Computed values

Calculations on ordered Cs0.5Na0.5LaO2 (Pmc2_1, no. 26) with r²SCAN+rVV10 yield a shear modulus of 23.9 GPa and a Young's modulus (Y) of 60.1 GPa. With r²SCAN, we obtain for TiAg2NaS4 (P-42m, no. 111) a magnetic moment per atom of 0.00 μB/atom. With r²SCAN, we obtain for gamma-iron disilicide a magnetic moment per atom of 0.00 μB/atom. With r²SCAN, we obtain for WCuBa2O6 (I4/mmm, no. 139) a density of 7.61 g cm⁻³, a formation energy with respect to competing phases of 10 meV/atom and a cohesive energy per atom of 5.80 eV/atom. Calculations on Cs2CeP2O8 (P-3m1, no. 164) (compare: mixture) with RPBE yield a V0 (RPBE) of 22.01 Å^3/atom and an E_form (GGA-RPBE) of -2.451 eV/atom. With r²SCAN+U, we obtain for Mn3O10P2 (P-1, no. 2) a formation enthalpy of -2.16 eV/atom. With r²SCAN+U, we obtain for FeCoBi2O6 (P2_1/c, no. 14) a formation enthalpy of -1.36 eV/atom. With r²SCAN, we obtain for TlBa2BiO6 (Fm-3m) a density of 8.19 g cm⁻³, a formation energy with respect to competing phases of 20 meV/atom, a cohesive energy per atom of 4.39 eV/atom and a Fermi-level density of states of 0.10 per eV per atom.